| Compound | Case | Functional | Remark | Absorption energy (S taken from gaseous H2S minus H2, negative if exothermic) [eV] | Energy relative to S on the surface [eV] |
|---|---|---|---|---|---|
| S absorbed interstitially just under the Si-terminated NiSi2(111) surface | 2.0 S atoms/nm², lowest-energy site 2.58–5.16 Å below the surface | BEEF-vdW on rescaled rev-vdW-DF2 geometries | the same calculation in rev-vdW-DF2 missed its lab check on pure metals; a whole plane shifted sideways, so it may depend on the slab's size | 3.36 | 4.22 |